Calculated properties

When the reaction Ge2H6(g) → GeH3* + GeH3* (dissociative adsorption) at the two atoms of the upper terrace's last dimer (bare Si and bare Si) on otherwise H-covered Si(001)-2×1 with rebonded SB steps (4.73 nm² cell) is calculated with rev-vdW-DF2//r2SCAN+rVV10 (remark: r2SCAN+rVV10 missed its lab check on barriers), the activation barrier (from the adsorbed state) is 0.47 eV, the transition-state energy (relative to the separated reactants) is 0.07 eV and the overall barrier (largest rise from any state to a later one) is 0.47 eV.
We ran HSE06-D3(BJ)//r2SCAN+rVV10 with a ωB97M-V cluster correction on the etch step (*O)3SiF + CH3F(g) → (*O)2SiF2 + *OCH3 (CH3F breaking the Si-O back bond) on α-cristobalite SiO2(101) with 4.9 single silanols per nm² (1.63 nm² cell) (remark: r2SCAN+rVV10 missed its lab check on barriers) and found that its activation barrier (from the adsorbed state) is 2.94 eV, its transition-state energy (relative to the separated reactants) is 2.53 eV and its reverse barrier is 2.30 eV.
When the reaction O-H* + MoF6 → O-MoF5* + HF (first ligand exchange) on hydroxylated m-HfO₂(1̄11) with 2.3 terminal and 2.3 bridging OH groups per nm² (in-plane supercell area 1.31 nm²) is calculated with HSE06-D3(BJ)//r2SCAN+rVV10 (remark: r2SCAN+rVV10 missed its lab check on barriers; other bonds change too), the activation barrier (from the adsorbed state) is 0.73 eV, the transition-state energy (relative to the separated reactants) is -1.86 eV and the reverse barrier (from the adsorbed products) is 0.64 eV.
We ran r2SCAN+rVV10 on the etch step (*N)3Si(OH) + H2O(g) → (*N)2Si(OH)2 + *NH (H2O breaking the Si-N back bond, with a neighbouring group of the surface as the proton's relay) on non-crystalline Si₃N₄ with surface concentrations [NH₂] = 4.3 nm⁻² and [NH] = 4.3 nm⁻² (Si site, starting coordination 1 O (1.65 Å) + 3 N (1.74, 1.75, 1.77 Å), rupture of the 1.75 Å bond, lateral cell area 1.16 nm²) (remark: this method missed its lab check on barriers; its edge-sharing tetrahedra may be unusually reactive; one patch of a glass that a learned potential made; one site of one small amorphous model; the surface is metastable, as it has a lower form) and found that its activation barrier (from the adsorbed state) is 2.18 eV, its transition-state energy (relative to the separated reactants) is 1.57 eV and its reverse barrier is 2.29 eV.
When the reaction Si-H* + MoO2Cl2 → Si-MoO2Cl* + HCl (ligand exchange on a hydrogen-ended surface) on Si0.5Ge0.5(100)-(2×1), with one H on each dimer atom (1.22 nm² cell) is calculated with HSE06-D3(BJ)//r2SCAN+rVV10 (remark: not checked against measurements; one random arrangement of the alloy), the activation barrier (from the adsorbed state) is 1.21 eV, the transition-state energy (relative to the separated reactants) is 0.55 eV, the reverse barrier (from the adsorbed products) is 0.62 eV and the overall barrier (largest rise from any state to a later one, desorption included) is 1.21 eV.